orthorhombic Ba3Ga2N4 (space group Pnna, no. 52); r²SCAN; net magnetization: 0.00 μB/atom